Simulation summary

Within DFT-PBE, an atomically thin sheet of TiSSe (at the lattice parameters of ReSSe) (remark: doubtful) is found to have a work function φ of 5.1 eV.

Within DFT (LDA), an atomically thin sheet of vanadium sulfide VS2 (uniaxial strain of +3% in the sheet plane, transverse to the shortest primitive vector) is found to have a work function φ of 5.7 eV.

Within DFT-PBEsol, an atomically thin sheet of aluminum vanadium telluride AlVTe4 (isotropic in-plane strain of +1.6%) is found to have a work function φ of 5.1 eV.

An atomically thin sheet of molybdenum rhenium sulfide MoReS4 (isotropic in-plane strain of +2%) was studied in DFT (LDA), where its work function φ equals 4.7 eV.

An atomically thin sheet of Ti4SeS7 (uniaxial strain of -0.75% parallel to the shortest primitive vector) was studied in DFT (LDA), where its work function φ equals 5.8 eV.

Within DFT-PBEsol, a sheet of NbS2 is found to have a work function φ of 6.1 eV.

Within DFT-PBEsol, an atomically thin sheet of titanium bromide TiBr3 is found to have a work function φ of 4.9 eV.

Within PW91, an atomically thin sheet of iridium ruthenium chloride IrRuCl6 (uniaxial strain of +2% parallel to the shortest primitive vector) is found to have a work function φ of 5.7 eV.

A sheet of WVTe4 was studied in DFT-PBEsol, where its work function φ equals 4.9 eV.

Within DFT-PBE, an atomically thin sheet of niobium tungsten selenide NbW3Se8 is found to have a work function φ of 5.3 eV.

Within DFT-PBE, an atomically thin sheet of zirconium titanium telluride ZrTiTe4 (isotropic in-plane strain of +1.5%) is found to have a work function φ of 4.8 eV.

An atomically thin sheet of WTeSe6 was studied in DFT-PBE (remark: doubtful), where its work function φ equals 5.3 eV.